Al₅PAs₂Sb₂ (Imm2) by PET-OMat-S (machine-learned potential) => frequency of the lowest Γ-point optical mode (negative values denote imaginary frequencies) 60.57 cm⁻¹
Hg2Cd3S2Te3 (R3m) by Stillinger-Weber (force field) (remark: without LO-TO splitting) => ω_max(Γ) 339 cm⁻¹